Simulation summary

According to rev-vdW-DF2, the band of the symmetric C-H stretch of CH3 bonded to C (one mode per cell) at the reacting site after the step O-H* + Si(nPr)Cl3 → O-Si(nPr)Cl2* + HCl on a-SiO2 with 4.1 surface OH sites per nm² (1.5 nm² per periodic cell) (remark: not checked against measurements; one small patch, and a learned potential made the glass; the product may have lower forms) has an infrared intensity (per cell, field normal to the surface) of 3.9 km/mol.